Calculated properties

wurtzite CoO(0001) with 5.7 bridging OH per nm² (a model of cobalt's native oxide) versus amorphous SiO₂ with 4.1 OH per nm², initial uptake of (1,3-cyclohexadiene)(p-cymene)ruthenium with no inhibitor, precursor at 10 Pa by transition-state theory on optB88-vdW//r2SCAN+rVV10 (no better than guessing on published processes) (remark: r2SCAN+rVV10 missed its lab check on sticking probabilities; first steps on ideal surfaces, not a film's selectivity; one patch of a glass that a learned potential made; the limits are for a further step that takes 1 s or no time; the slab has a lower form; this approach missed its lab check on selectivity; this method nearly closes the oxide's gap; uptake on SiO2 may be too low; uptake on oxidised Co is rough) -> lower limit of log10 of the uptake rate on oxidised Co over that on SiO2 (150 °C) -6.9, lower limit of log10 of the uptake rate on oxidised Co over that on SiO2 (250 °C) -6.8, lower limit of log10 of the uptake rate on oxidised Co over that on SiO2 (350 °C) -6.4, upper limit of log10 of the uptake rate on oxidised Co over that on SiO2 (150 °C) 1.0, upper limit of log10 of the uptake rate on oxidised Co over that on SiO2 (250 °C) 3.4, upper limit of log10 of the uptake rate on oxidised Co over that on SiO2 (350 °C) 4.5